Crystal; Space group; Method; Result; experiment
Au2HfMg; Fm-3m, no. 225; r2SCAN; "D_calc 13.48 g/cm^3; average nearest-neighbor distance ⟨d_NN⟩ 2.879 Å; a-axis length 6.650 Å; mean distance between the gold site and the 8 closest atoms 2.879 Å"; -
Pb2In2O5; P4/mmm; HSE06; "D_calc 8.609 g/cm^3; average nearest-neighbor distance ⟨d_NN⟩ 2.238 Å; a-axis length 4.132 Å; avg. 1NN shell distance (Pb site) 2.919 Å"; -
Zr2Hf2O; P-3m1, no. 164; r2SCAN; "D_calc 9.841 g/cm^3; average nearest-neighbor distance ⟨d_NN⟩ 2.623 Å; a-axis length 3.223 Å; lattice parameter c 10.42 Å; mean distance between the oxygen site and the 6 closest atoms 2.308 Å"; -
InNiTi; P63/mmc, no. 194; r2SCAN; "D_calc 7.844 g/cm^3; average nearest-neighbor distance ⟨d_NN⟩ 2.624 Å; a-axis length 4.452 Å; lattice parameter c 5.461 Å; mean distance between the nickel site and the 11 closest atoms 2.785 Å"; -
CsCl-type GaRh; -; r2SCAN; "D_calc 10.58 g/cm^3; average nearest-neighbor distance ⟨d_NN⟩ 2.601 Å; a-axis length 3.003 Å; mean distance between the rhodium site and the 8 closest atoms 2.601 Å"; a = 3.01 Å (CsCl type)
AlSc6YN8; Cmmm, no. 65; HSE06; "D_calc 4.553 g/cm^3; average nearest-neighbor distance ⟨d_NN⟩ 2.192 Å; a-axis length 6.327 Å; length of lattice vector b 9.047 Å; lattice parameter c 6.341 Å; mean distance between the aluminum site and the 6 closest atoms 2.167 Å"; -
MgScCuTe3; P21/m; r2SCAN; "D_calc 5.563 g/cm^3; average nearest-neighbor distance ⟨d_NN⟩ 2.789 Å; a-axis length 8.028 Å; length of lattice vector b 4.037 Å; lattice parameter c 9.702 Å; β (conventional cell) 101.8 degrees"; -
AlNiPtHf; F-43m, no. 216; r2SCAN; "D_calc 12.50 g/cm^3; average nearest-neighbor distance ⟨d_NN⟩ 2.706 Å; a-axis length 6.250 Å; mean distance between the platinum site and the 8 closest atoms 2.706 Å"; -
Bi2Mg2S4IBr; Cm, no. 8; r2SCAN; "D_calc 5.307 g/cm^3; average nearest-neighbor distance ⟨d_NN⟩ 2.618 Å; a-axis length 12.98 Å; length of lattice vector b 3.979 Å; lattice parameter c 9.722 Å; β (conventional cell) 92.48 degrees"; -
Cd5ZnS2Te4; P3m1, no. 156; r2SCAN; "D_calc 5.420 g/cm^3; average nearest-neighbor distance ⟨d_NN⟩ 2.638 Å; a-axis length 4.420 Å; lattice parameter c 21.76 Å; mean distance between the zinc site and the 4 closest atoms 2.604 Å"; -
HfY2Mg3; P4/mmm, no. 123; r2SCAN; "D_calc 4.695 g/cm^3; average nearest-neighbor distance ⟨d_NN⟩ 3.167 Å; a-axis length 3.633 Å; lattice parameter c 11.51 Å; mean distance between the hafnium site and the 8 closest atoms 3.059 Å"; -
Sc4CdC2S; P-6m2, no. 187; PBEsol; "D_calc 4.363 g/cm^3; average nearest-neighbor distance ⟨d_NN⟩ 2.443 Å; a-axis length 3.352 Å; lattice parameter c 13.63 Å; mean distance between the cadmium site and the 12 closest atoms 3.314 Å"; -
Pt4Si5Ge3; P-43m, no. 215; r2SCAN; "D_calc 9.389 g/cm^3; average nearest-neighbor distance ⟨d_NN⟩ 2.513 Å; a-axis length 5.861 Å; mean bond length at the Si site for 4-fold coordination 2.523 Å; mean bond length at the Ge site for 4-fold coordination 2.565 Å"; -
Pt8Ni2ZnHg; I4/mmm; r2SCAN; "D_calc 18.23 g/cm^3; average nearest-neighbor distance ⟨d_NN⟩ 2.688 Å; a-axis length 3.937 Å; lattice parameter c 22.85 Å; mean bond length at the Zn site for 12-fold coordination 2.797 Å; mean bond length at the Hg site for 12-fold coordination 2.797 Å"; -
Sr2ZrPdO6; Fm-3m; r2SCAN; "D_calc 5.983 g/cm^3; average nearest-neighbor distance ⟨d_NN⟩ 2.154 Å; a-axis length 8.044 Å; mean bond length at the Sr site for 12-fold coordination 2.844 Å"; -
In2Ge2Ga2TeSe5; Amm2, no. 38; PBEsol; "D_calc 6.220 g/cm^3; average nearest-neighbor distance ⟨d_NN⟩ 2.740 Å; a-axis length 5.613 Å; length of lattice vector b 5.620 Å; lattice parameter c 17.55 Å; mean bond length at the Te site for 5-fold coordination 2.826 Å"; -
IrCr3Zr2; R-3m, no. 166; r2SCAN; "D_calc 9.570 g/cm^3; average nearest-neighbor distance ⟨d_NN⟩ 2.640 Å; a-axis length 4.948 Å; lattice parameter c 13.03 Å; mean distance between the chromium site and the 6 closest atoms 2.516 Å"; -
Sc3Cu2Zn3; P-62m; r2SCAN; "D_calc 5.547 g/cm^3; average nearest-neighbor distance ⟨d_NN⟩ 2.664 Å; mean distance between the copper site and the 9 closest atoms 2.677 Å"; -
InSrS2Cl; C2/m, no. 12; r2SCAN; "D_calc 3.570 g/cm^3; average nearest-neighbor distance ⟨d_NN⟩ 2.670 Å; a-axis length 13.72 Å; length of lattice vector b 3.903 Å; lattice parameter c 10.51 Å; β (conventional cell) 92.68 degrees"; -
TiZrPb2O6; Pm, no. 6; r2SCAN; "D_calc 6.646 g/cm^3; average nearest-neighbor distance ⟨d_NN⟩ 1.965 Å; a-axis length 6.359 Å; length of lattice vector b 3.887 Å; lattice parameter c 6.777 Å; β (conventional cell) 104.4 degrees"; -
CdZn3STe3; Cm, no. 8; r2SCAN; "D_calc 5.449 g/cm^3; average nearest-neighbor distance ⟨d_NN⟩ 2.497 Å; a-axis length 8.580 Å; length of lattice vector b 8.545 Å; lattice parameter c 7.353 Å; β (conventional cell) 125.1 degrees"; -
Ti2SrCa2O7; I4/mmm, no. 139; r2SCAN; "D_calc 4.251 g/cm^3; average nearest-neighbor distance ⟨d_NN⟩ 2.052 Å; a-axis length 3.869 Å; lattice parameter c 19.60 Å; mean distance between the titanium site and the 6 closest atoms 1.944 Å"; -
MgSnSe2; P63mc, no. 186; r2SCAN+rVV10; "D_calc 4.439 g/cm^3; average nearest-neighbor distance ⟨d_NN⟩ 2.632 Å; a-axis length 4.115 Å; lattice parameter c 15.36 Å; mean distance between the magnesium site and the 4 closest atoms 2.564 Å"; -
K2C4N4IBr; C2/m; PBEsol; "D_calc 2.176 g/cm^3; average nearest-neighbor distance ⟨d_NN⟩ 1.612 Å; a-axis length 19.47 Å; length of lattice vector b 4.461 Å; lattice parameter c 7.307 Å; β (conventional cell) 110.7 degrees"; -